Task: estimate the HISS result for the H$_{i}$–Mg$_{Al}$ complex in wurtzite aluminium nitride (P6$_{3}$mc) (overall spin moment 0 μB when the defect charge is 0, 1 μB when it is -1, metastable arrangement when it is -1) (remark: one charge is never the lowest (negative U); from an extrapolated curve; such values missed their lab check).
Answer: reorganisation energy λ for q = -1, starting at the q = 0 equilibrium geometry 1.96 eV

Q: What does r²SCAN give for a vacant C site near the interface of SiO$_{2}$ on 4H-SiC(11$\bar{2}$0) (in 4H-SiC, d = 2.3 Å from interface 1, site CN = 4 (Si)) (remark: one site in one model; one charge is only metastable; the carrier is trapped on other atoms nearby; involves a charge that breaks a bond of the interface's own; the same calculation in HSE06 missed its lab check)?
A: The E$_{t}$ − E$_{v}$ (+2/+1), 4H-SiC is -0.36 eV.

Task: estimate the r²SCAN result for V_Ga–3H near the a-SiO$_{2}$/a-InGaZnO$_{4}$ interface (in the amorphous InGaZnO$_{4}$, 2.6 Å away from interface 1) (remark: one site in one model; includes a wider rearrangement of the stack; not checked against measurements).
Answer: ΔE$_{pass}$ relative to H$_{2}$ molecules, E$_{F}$ at mid-gap of a-InGaZnO$_{4}$ (negative = exothermic) -6.59 eV

Task: estimate the r²SCAN result for a Ga atom (with a share of the trapped electrons; neighbours O at 1.87, 1.91, 1.96 and 1.99 Å; nearest metal Ga at 2.64 Å; 1.67 Å from the defect) at an O vacancy (charge 0; the missing O was bonded to 3 Ga; nearest metals Ga at 1.7 Å, Ga at 1.7 Å, Ga at 2.1 Å, Ga at 3.1 Å and Ga at 3.2 Å) in amorphous Ga2O3 (remark: such values missed their lab check; a learned potential made the glass).
Answer: quadrupole interaction constant C_Q of the ⁷¹Ga nucleus 23.9 MHz and electric field gradient asymmetry parameter 0.80

Task: estimate the LC-ωPBE-D3(BJ)/SMD//B3LYP-D4 result for SiH(GeH$_{3}$)$_{2}$–GeH$_{3}$ + H$_{3}$O⁺(aq) (Si–Ge acid hydrolysis, SiGe cluster model) (direct reaction in 1 M etchant without forming an adduct, 3 extra explicit solvent waters) (remark: this method missed its lab check; probably too high, as the hydronium must stay beside the bond; ωB97M-V's barriers for Ge and SiGe are far above those from measured etch rates).
Answer: Gibbs free energy barrier at 25 °C (largest rise from the reactants or any preceding minimum) 183.9 kJ/mol and log10(k$_{Eyring}$/s⁻¹) per bond at 25 °C with 1 mol/L etchant -19.4

Task: estimate the r2SCAN+rVV10 result for the reaction Hf-O + HBr → Hf-Br + H-O of one molecule with one Hf-O bond in a-HfAl$_{2}$O$_{5}$ (at one 2.11 Å bond picked as typical, with the attacked Hf bonded to 7 O, and the leaving O to 2 Al and 1 Hf at angles of 100° and 101° to the bond, before the molecule comes) (remark: a learned potential made the glass).
Answer: net Bader charge of the hafnium atom under attack 2.63 e and atoms-in-molecules (AIM) net charge of the leaving oxygen -1.53 e

Q: What does rev-vdW-DF2 give for the band of the N-H stretch of hydrogen-bonded NH bonded to two Si (one mode per cell) at the reacting site after the step N-H* + B2H6 → N-B2H5* + H2 on (0001)-oriented β-Si$_{3}$N$_{4}$ with 6.0 NH$_{2}$ and 6.0 NH surface species per nm² (lateral cell size 1.5 nm²) (remark: such values missed their lab check in r2SCAN+rVV10; the product may have lower forms)?
A: The harmonic vibrational frequency is 3175 cm⁻¹.

Task: estimate the r²SCAN result for a freestanding (001) thin film (t = 0.59 nm) of tantalum monoarsenide (I4$_{1}$md) (4 atomic planes, different top and bottom terminations (top: Ta), ordered array of 8.4 N adatoms per nm² on the upper surface).
Answer: DOS at E$_{F}$ per conductor atom 0.991 states/(eV atom)

Q: What does r2SCAN+rVV10 on rev-vdW-DF2 geometries give for an ordered monolayer of the phosphonic acid C6H7O3P (R-PO(OH)2 → RPO3H* + H*, R = phenyl, H* on a surface anion) on clean alpha-Al$_{2}$O$_{3}$ (1$\bar{1}$02) (molecules packed at 2.74 per nm², 2 to a cell) (remark: this kind of calculation missed its lab check; such changes were mostly too negative; protons moved, so the layer isn't quite the equation's product)?
A: The surface-dipole contribution to the work function change on coating (vacuum-level step, no band bending) is -0.09 eV.

Task: estimate the HSE06 ΔSCF on r2SCAN geometries result for a hydroxyl's O at two interstitial H from a split H2 (charge 0) in amorphous indium-zinc oxide (2:1 In:Zn) (remark: a learned potential made the glass).
Answer: O 1s ⟨ΔE$_{b}$⟩ over 4 sites (zero at the mean O binding energy of the film without defects) 1.65 eV, shift in O 1s core-electron binding energy (ΔCEBE) from the O average of the film without defects, minimum of 4 sites 1.19 eV, E$_{b}$(O 1s, highest of 4 sites) − E$_{b}$(O 1s, defect-free film mean) 2.04 eV and 1σ spread of the O 1s core-level binding-energy shift over 4 sites 0.35 eV

Task: estimate the r²SCAN result for a P$_{Se}$ center in Zn$_{4}$SeS$_{3}$ (P$\bar{4}$3m) (ordered phase of the alloy).
Answer: Q$_{Bader}$(P), q = -1 -0.93 e

Task: estimate the r²SCAN result for an O atom (bonded to 1 In and 2 Ga; 3.85 Å from the defect) at an O vacancy holding two H (charge 0; as two H on metals; the missing O was bonded to 1 In, 1 Ga and 1 Zn; nearest metals Zn at 1.8 Å, Ga at 2.1 Å, In at 2.6 Å, Ga at 3.1 Å and Ga at 3.2 Å) in amorphous In-Ga-Zn oxide (In:Ga:Zn = 1:2:1) (remark: not checked against measurements; a learned potential made the glass; with the core hole its sign may differ).
Answer: O 1s binding energy shift in the initial-state approximation, relative to the O mean in the pristine film 0.15 eV and initial-state O 1s core-level binding energy shift relative to the same atom in the defect-free structure 0.27 eV